DFT results

formula & symmetry & case & method & remark & result \\
\hline
the reaction Ru(cod)(CO)3* → Ru(cyclo[CCH2CH2CHCHCH2CH2CH])(CO)3* + H* on Ru(0001) precovered with 7.5 NH per nm² & - & 1.59 nm² cell, cod: 1,5-cyclooctadiene & RPBE//rev-vdW-DF2 & the layer has a lower arrangement that the search missed; the barrier may be too high, as the path starts above the reactants' lowest state; the saddle has no imaginary mode on a rigid slab & saddle-point energy with respect to the gaseous reactant 1.46 eV; change in transition-state energy from the clean surface, with both energies relative to the gas 2.12 eV \\
hexagonal zirconium diboride & P6/mmm, #191 & fluorine interstitial migration, (001) in-plane, fastest direction overall, F$_{2}$ gas at 1 bar, extrapolated from infinite dilution assuming no compound forms & RPBE + harmonic transition-state theory on rescaled r2SCAN geometries and vibrations & not checked against measurements & log10 permeability in atoms/(m·s) at 100 °C -42.4; log10 permeability in atoms/(m·s) at 400 °C -15.7; log10 permeability in atoms/(m·s) at 800 °C -3.2 \\
gas-phase dissociative electron attachment e⁻ + NbF5(NMe3) → NbF4(NMe3) + F⁻ & - & - & B2GP-PLYP-D3(BJ)//ωB97X-D3(BJ) & not checked against measurements & thermochemical threshold at 0 K 2.04 eV \\
amorphous gallium-zinc oxide (2:1 Ga:Zn) & - & Ga atom (bonded to 4 O; 2.73 Å from the defect) at an O vacancy (charge +2; the missing O was bonded to 3 Ga; nearest metals Ga at 2.7 Å, Ga at 2.7 Å, Ga at 3.3 Å, Zn at 3.3 Å and Ga at 3.3 Å) & DFT-r2SCAN & not checked against measurements; a learned potential made the glass; without the cell's charged background, about 0.2 eV higher per unit of positive charge; with the core hole its sign may differ & Ga 1s BE shift (initial state only) vs. mean Ga BE of the defect-free film 0.25 eV; ΔE$_{B}$(Ga 1s, initial state) with respect to the same site in the defect-free cell 0.12 eV \\